Formula	Space group	System	Functional	Remark	Result
CrPd14Te	P4/mmm	neutral Pd vacancy (site 2 of 5), 32-atom cell	rMS-RPBEl	doubtful	net spin moment of the cell 5.133 μB
Mn3Fe4	Fmm2, #42	-	MVS	doubtful: the cells may be in different spin or electronic states, so their differences needn't come from the stated change	density of states within about 0.4 eV of the Fermi level 1.080 states/eV per atom; spin polarisation near the Fermi level 13.29 %; largest spin moment on one atom 3.048 μB
BaSi2-type SrGe2	-	Ca-on-Sr substitution (9-fold site), 1 out of 8	TPSSh	-	calculated widest gap near the Fermi level 0.755 eV; calculated gap between filled and empty levels 0.755 eV
In4NPAs2	P-42m, #111	Si-on-As substitution, 1 out of 8	LDA	-	density of states within about 0.4 eV of the Fermi level 0.215 states/eV per atom
TiNbMoAl(110) slab	P4mm, #99	film 6.9 angstroms in thickness	r²SCAN	-	work function 4.61 eV
Te4O9	R-3, #148	Cu-on-Te substitution (6-fold site), 1 out of 8	rev-vdW-DF2	doubtful: the moment doesn't fit the electron count, so bands are partly filled on this k-mesh	net spin moment of the cell 0.584 μB; largest spin moment on one atom 0.046 μB
InCuFe2Se4	I-42m, #121	neutral vacant Fe site, supercell size: 32 atoms	GGA-PBEsol	doubtful: the moment doesn't fit the electron count, so bands are partly filled on this k-mesh	density of states within about 0.4 eV of the Fermi level 0.631 states/eV per atom; spin polarisation near the Fermi level -6.70 %; net spin moment of the cell 4.319 μB; largest spin moment on one atom 3.099 μB
TaRu3IrCo3	P-4m2, #115	neutral Ta-on-Co antisite (next to 2 Co, 2 Ir, 6 Ru and 2 Ta), supercell size: 32 atoms	r2SCAN+rVV10	-	density of states within about 0.4 eV of the Fermi level 1.066 states/eV per atom
Mg5P8	C2/m, #12	neutral vacant P site (site 3 of 3), supercell size: 26 atoms	r²SCAN	-	calculated widest gap near the Fermi level 1.092 eV; calculated gap between filled and empty levels 0.000 eV
Gd3SbO3	C2/m, #12	-	HSE	not the ground state	largest spin moment on one atom 6.933 μB
fluorite-type CoSi2	Fm-3m, #225	-	r2SCAN+SOC	-	density of states within about 0.4 eV of the Fermi level 0.352 states/eV per atom
Y2CN2O2	P-3m1	(11-20) surface, 3.7 Å film	r²SCAN	-	ionization energy 5.39 eV